Simulation summary

At the r2SCAN+D3(BJ) level, a neutral Ga vacancy (V_{Ga}) (site 5 of 5) in Al1 Ga5 N1 P5 (space group Pm, No. 6) (24-atom supercell, referenced to the pure elements) shows a defect formation enthalpy ΔHf of 4.65 eV.
According to DFT-PBEsol, a neutral Se vacancy (Vac_{Se}) (site 4 of 4) in a sheet of Se8 V3 W1 (36-atom supercell, referenced to the pure elements) has a defect formation enthalpy ΔHf of 1.58 eV.